First-principles data

HfTa2Si6 (C222), +1.6% biaxial strain in the (010) plane by GGA-PBE -> lattice constant a 4.946 angstrom, b lattice parameter 8.329 angstrom, lattice parameter c 6.784 angstrom, ρ 8.423 g cm⁻³, average nearest-neighbor distance 2.625 angstrom, minimum first-shell coordination distance d_min of Si 2.600 angstrom
Sc5InN6 (P2/m), +0.8% biaxial strain in the (001) plane by HSE -> computed E_gap 1.5 eV
SnC (P63mc) by PET-MAD-S 1.6 (machine-learned potential) -> V/N 16 A^3/atom
tetragonal WO3 (P4/ncc), +3.6% biaxial strain in the (001) plane by GLLB-SC (remark: doubtful) -> m_e* 0.38 m0 [experimental value: unstrained WO3 (P21/c): electron mass = 0.9 m_e (298 K, approximate value)]